Calculations on a gain peak (mostly the C-O stretch of CO bonded to Ru; the higher in wavenumber of 2 such) in the infrared difference spectrum (after less before, reacting groups only, field normal to the surface, 20 cm-1 line width) of the step Ru(chd)(CO)3 → Ru(chd)(CO)2* + CO (chd = 1,3-cyclohexadiene) on α-cristobalite SiO2(101) with 4.9 single silanols per nm² (1.6 nm² cell) with r2SCAN+rVV10 (remark: such values missed their lab check in r2SCAN+rVV10; the product may have lower forms) yield a harmonic wavenumber of 1998 cm-1.
With PBEsol at r2SCAN's lattice, we obtain for Si on Hf's site next to interstitial Cu in monoclinic HfO2 (P21/c) (charge +2, C1 symmetry, local vibrational mode: the only one, mainly a stretch of O-Si) (remark: its lab check passed, but had no case like this; may lie within the host's longitudinal optical band) a harmonic wavenumber of 827 cm-1.
Calculations on the band of the antisymmetric N-H stretch of NH2 bonded to Hf (the higher in wavenumber of 2 such; one mode per cell) at the reacting site after the step N-HfCl2(NH2)* + NH3 → N-HfCl(NH2)2* + HCl (earlier: HfCl4 binds at N-H and loses Cl as HCl, then NH3 replaces the grafted group's Cl with NH2, releasing HCl) on (0001) surface of β-Si₃N₄ bearing 6.0 NH₂ and 6.0 NH per square nanometer (supercell cross-section 1.5 nm²) with DFT-PBEsol (remark: such values missed their lab check in r2SCAN+rVV10; the product may have lower forms) yield a harmonic wavenumber of 3499 cm-1.